Calculated properties

| formula | system | functional | remark | log10 k_fwd (k_fwd in s⁻¹, adsorbed reactant) at 250 °C |
|---|---|---|---|---|
| a-SiO2 with an OH site density of 4.1 sites/nm² | reaction O-H* + RuO4 → O-RuO3(OH)* at a full inhibitor layer of 1,3-dimethylimidazol-2-ylidene (bound by IMe + H* → C5H9N2*; 0.7 per nm²), A = 1.45 nm², P = 10 Pa | transition-state theory on rev-vdW-DF2//r²SCAN+rVV10 | not checked against measurements; one patch of a glass that a learned potential made; the slab has a lower form; with estimated vibrations | -0.8 |